Simulation summary

## TiCuKSe<sub>3</sub> in Cmcm
HSE06 results
theoretical least direct gap: 0.28 eV
density: 4.66 g/cm³

## CuSi<sub>2</sub>BN<sub>4</sub> in I-42m
HSE06 results
theoretical least direct gap: 3.99 eV

## Ac<sub>2</sub>TeSeF<sub>2</sub> in P4/nmm
HSE06 results
theoretical least direct gap: 1.61 eV

## Cs2TiS4 in C2/c
HSE06 results
theoretical least direct gap: 2.30 eV

## KBO<sub>2</sub> in Cmc2<sub>1</sub>
HSE06 results
theoretical least direct gap: 5.99 eV

## Li2ZrBr4Cl2 in Cc
HSE06 results
theoretical least direct gap: 3.99 eV

## MgPbBr<sub>4</sub> in P2/c
HSE06 results
theoretical least direct gap: 4.08 eV

## KH<sub>2</sub>PO<sub>2</sub> in C2/c
HSE06 results
theoretical least direct gap: 6.73 eV

## LuNaO<sub>2</sub> in P6<sub>3</sub>/mmc
HSE06 results
theoretical least direct gap: 5.28 eV

## BeCO<sub>3</sub> in R-3c
HSE06 results
theoretical least direct gap: 6.88 eV
density: 3.22 g/cm³

## KGe<sub>2</sub>I<sub>5</sub> in I4/mcm
HSE06 results
theoretical least direct gap: 1.92 eV

## Li<sub>2</sub>KP in R-3m
HSE06 results
theoretical least direct gap: 1.37 eV